Simulation summary

Compound	Symmetry	System	Theory	Average nearest-neighbor distance [Å]	Vertical distance between the film's topmost and bottommost nuclei [Å]	Shortest interatomic distance d_min [Å]
V₄MoMn₅(101) surface	P4/mmm	slab thickness = 11.2 Å	r2SCAN meta-GGA	2.378	10.37	2.214